Simulation summary

formula & symmetry & functional & remark & ω$_{max}$(Γ) [1/cm] \\
\hline
CsRb2SbF6 & R3 & HSE & without LO-TO splitting & 461 \\